HCl-treated amorphous HfO2 (bare before treatment, 2.5 HCl/nm² adsorbed), 1.20 nm² cell
functional: RPBE//r2SCAN+rVV10
remark: a rebuilt layer, which a real surface needn't reach; one patch of a glass that a learned potential made
shift of the vacuum level from the unmodified surface (against the potential deep in the slab): 0.02 eV

rearranged form of α-cristobalite SiO2(101) with NH2, after replacing 3.7 NH2 per nm² by Cl, 1.63 nm² cell
functional: r2SCAN+rVV10
remark: the surface is metastable, as it has a lower form
shift of the vacuum level from the unmodified surface (against the potential deep in the slab): 1.72 eV

Si(111) slab with H surface coverage of 10.4 atoms per square nanometre, built from the bare (2×2) surface with adatoms and rest atoms, 1.53 nm² cell
functional: HSE06//r2SCAN+rVV10
remark: a rebuilt layer, which a real surface needn't reach; r2SCAN+rVV10 missed its lab check on level shifts
shift of the vacuum level from the unmodified surface (against the potential deep in the slab): -0.18 eV

initially bare anatase TiO2(101), after replacing 2.6 O per nm² by S, 1.16 nm² cell
functional: r2SCAN+rVV10
shift of the vacuum level from the unmodified surface (against the potential deep in the slab): 0.44 eV

rearranged model of NH2- and NH-bearing amorphous Si3N4 with Br replacing NH2 at an areal density of 2.6 nm⁻², 1.16 nm² cell
functional: HSE06//r2SCAN+rVV10
remark: one patch of a glass that a learned potential made
shift of the vacuum level from the unmodified surface (against the potential deep in the slab): 0.95 eV